{"formula": "the aqueous cleavage of the In-O bond of In(OH)F(H2O)-OIn(OH)2(H2O) (a cluster model of In2O3) by water", "case": "3 further explicit waters, in pure water, hydrolysis", "xc": "PBE0-D3(BJ)/SMD//B3LYP-D4", "remark": "this method missed its lab check; includes the metal's uptake of water; the metal may hold too few waters; forms with a further bridge, which can be much lower, were left out", "relative Gibbs energy of the pre-reactive complex (25 °C, separated reactants as zero) [kJ mol⁻¹]": -49.0, "ΔG‡ (In–O cleavage, 25 °C, vs. separated reactants) [kJ mol⁻¹]": -19.6, "ΔG(separated reactants → product complex) at 25 °C [kJ mol⁻¹]": -20.2}
{"formula": "SiO₂(101) (α-cristobalite, 4.9 single silanols/nm²)", "case": "band of the Si-O stretch of OH bonded to Si (mixed with the bend of OH bonded to Si; motion of the slab's own bonds; the lower in wavenumber of 2 such; one mode per cell) at the reacting site before the step O-MoOCl3* + H2S → O-MoOCl2(SH)* + HCl (earlier: MoOCl4 binds at O-H and loses Cl as HCl), in-plane cell area of 1.6 nm²", "xc": "r²SCAN+rVV10", "remark": "not checked against measurements; less sure, as it couples to atoms that were held", "infrared intensity per cell for polarization perpendicular to the surface [km/mol]": 35}
{"formula": "N vacancy with 2 H atoms added near the interface between SiO₂ and the polar faces of Al₀.₂₅Ga₀.₇₅N", "case": "cation-polar (0001) Al₀.₂₅Ga₀.₇₅N/SiO₂ interface #1, site 1.3 Å into Al₀.₂₅Ga₀.₇₅N", "xc": "HSE06", "remark": "one site in one model; the passivant doesn't stay bonded at the defect; the defect moves or rebonds away from this site", "net spin polarization N↑ − N↓ in charge state +1 [μ_B]": 0.00}
{"formula": "chlorinated monoclinic HfO2(-111), with 9.2 Cl per nm²", "case": "reaction Hf(SCH3)3* + Cl* → Hf vacancy + HfCl(SCH3)3(g) at a top Hf atom (originally bonded to 4 O and 3 Cl), 1.31 nm² cell", "xc": "rev-vdW-DF2//r²SCAN+rVV10", "remark": "not checked against measurements; includes the strain of a crowded layer; may include a rearrangement of the surface", "desorption energy of the volatile etch product [eV]": 2.33}
{"formula": "2H-stacked MoTe₂ (P63/mmc) in which antimony substitutes for 1% of the tellurium atoms (impurity density 2.6×10²⁰ cm⁻³)", "case": "layered bulk, neutral dopants in a periodic supercell, undoped r2SCAN+rVV10 lattice parameters, without SOC", "xc": "TASK on r²SCAN+rVV10 geometries", "remark": "not checked against measurements; the mass is rough, as the band is strongly mixed", "relative band velocity at E_F (doped/undoped, with the dopant-array band-folding correction)": 0.96}
{"formula": "amorphous Ga2O3", "case": "O atom (bonded to 3 Ga; 3.43 Å from the defect) at an O vacancy (charge +2; the missing O was bonded to 3 Ga; nearest metals Ga at 1.7 Å, Ga at 2.0 Å, Ga at 2.8 Å, Ga at 3.3 Å and Ga at 3.3 Å)", "xc": "LAK on r²SCAN geometries", "remark": "such values missed their lab check; a learned potential made the glass; includes a lasting rearrangement of the glass", "C_Q(¹⁷O) [MHz]": 5.35}
{"formula": "gaseous MoCpF", "case": "name: (cyclopentadienyl)fluoromolybdenum", "xc": "binary-encounter-Bethe (BEB) theory on G0W0 levels//ωB97X-D3(BJ)", "remark": "not checked against measurements", "σ_ion (total, electron impact, 8 eV) [Å²]": 0.392, "σ_ion (total, electron impact, 10 eV) [Å²]": 1.30, "σ_ion (total, electron impact, 12 eV) [Å²]": 2.57, "σ_ion (total, electron impact, 15 eV) [Å²]": 4.58, "σ_ion (total, electron impact, 20 eV) [Å²]": 8.43, "σ_ion (total, electron impact, 30 eV) [Å²]": 13.9}
{"formula": "AuAl2", "sg": "Fm-3m", "case": "P trapped at a vacancy of Al, P next to 4 Au and 6 Al, including the vacancy's formation, P taken from PH3 with release of H2, removed Al referred to the pure element", "xc": "r²SCAN", "remark": "not checked against measurements", "solution energy E_sol excluding zero-point energy [eV]": 1.34, "zero-point-corrected energy of solution ΔE_sol [eV]": 1.14}
{"formula": "a free-standing (100) film of 6 cation layers cut from polar orthorhombic (Pca21) HfO2", "case": "polar axis c, 1×2 cell, bare, doped with 2 Dy for Hf and 1 O vacancy per 51 Å² cell, dopants in the second cation layer", "xc": "one-shot HSE06 on r²SCAN+rVV10 orbitals and geometries", "remark": "not checked against measurements; the k-mesh can miss a band edge; 4f levels left out", "ionization energy of the surface near the dopants [eV]": 8.40, "E_vac − E_VBM at the far surface [eV]": 8.44, "electron affinity (E_vac − E_C), near-dopant face [eV]": 2.83, "electron affinity of the far surface [eV]": 2.88, "theoretical energy band gap (counting any surface states) [eV]": 5.56}
{"formula": "Rh(111) (clean)", "case": "band of the symmetric Rh-Al stretch of Al bonded to two C and three Rh (mixed with the motion of the slab's own bonds; one mode per cell) at the reacting site after the step AlMe3 → AlMe2* + Me*, in-plane cell area of 1.0 nm²", "xc": "r²SCAN+rVV10", "remark": "such values missed their lab check in r2SCAN+rVV10; the product may have lower forms", "ω_harm [1/cm]": 312, "harmonic wavenumber with deuterium substituted for hydrogen [1/cm]": 296}
{"formula": "ferroelectric lithium tantalate", "sg": "R3c, no. 161", "case": "Pd_{Li} center", "xc": "r²SCAN with HSE06 band edges", "remark": "less sure for a partly filled d or f shell; a charge may not be stable; the host's gap is unsure", "E(0/−1) - E_VBM [eV]": 3.65, "E_CBM - E(0/−1) [eV]": 1.78}
{"formula": "cubic yttrium(III) oxide", "sg": "Ia3̄, no. 206", "case": "Fe_{Y} center, Wyckoff 8a site, 6-fold coordinated by O, mean neighbour distance 2.28 Å", "xc": "DD-RSH-CAM", "d_NN(Fe–O) at q = +2 [Å]": 1.93, "distance of the Fe atom from the lattice site, charge +2 [Å]": 0.37, "d_NN(Fe–O) at q = +1 [Å]": 1.98, "distance of the Fe atom from the lattice site, charge +1 [Å]": 0.17, "d_NN(Fe–O) at q = 0 [Å]": 2.12, "distance of the Fe atom from the lattice site, charge 0 [Å]": 0.00}
{"formula": "alpha-aluminium oxide", "case": "Os_{Al} center, charge +2, spin 3/2, about C3 symmetry, nucleus: Al with 6 O at 1.82 to 2.03 Å, 3.6 Å from the atom with the most spin, mean of 3 alike", "xc": "DD-PBE0 on HSE06 geometries", "e²qQ/h of ²⁷Al [MHz]": 3.90, "spin-up minus spin-down electron count in the atom's Voronoi cell [electrons]": 0.004}
{"formula": "InGaZnO₄ (IGZO)", "sg": "P2/m, no. 10", "case": "Os_{Ga} center, Ga and Zn ordered in rows, charge 0, spin 3/2, about Cs symmetry, nucleus: Os with 5 O at 1.95 to 2.22 Å, part of the defect and with the most spin", "xc": "PBEsol on HSE06 geometries", "remark": "transition-metal guests' couplings missed their lab check; much of the isotropic part may be the PAW potential's error; the PAW potential made test molecules' isotropic parts too large; the orbital term is left out, and may be large; the isotropic part lacks core polarization", "isotropic part of the ¹⁸⁹Os hyperfine tensor [MHz]": 97.5}
{"formula": "amorphous gallium-zinc oxide (5:1 Ga:Zn)", "case": "O atom (neighbours Ga at 1.84 Å (which has 4 O), Ga at 1.98 Å (5 O), Ga at 2.00 Å (5 O)), no defects, quench #5, broadening = 1 eV, energy calibrated to expt. ZnO peak", "xc": "r²SCAN with half a core hole", "remark": "such values missed their lab check; a learned potential made the glass", "O K-edge onset energy (σ = 0.25 Mb) [eV]": 532.64, "O K-edge XAS centroid (528–548 eV) [eV]": 539.08, "location of the 1st of 2 maxima in the O K-edge absorption cross-section [eV]": 534.4, "energy of the 2nd of 2 peaks in the O K-edge XANES [eV]": 542.3}
{"formula": "Si₂CN₄ (silicon carbodiimide nitride)", "sg": "Aea2, no. 41", "case": "Fe_{C} center, Δμ_Fe = -0.31 eV, Δμ_C = 0 eV, relative to the elemental phases", "xc": "r²SCAN with HSE06 band edges", "remark": "the host itself is unstable; the chemical potentials are unsure; not converged with the cell's size; an unsure finite-size correction; not checked against measurements", "formation energy in the -3 charge state with the Fermi level at the valence band maximum [eV]": 16.31, "formation energy in the -4 charge state with the Fermi level at the valence band maximum [eV]": 22.66}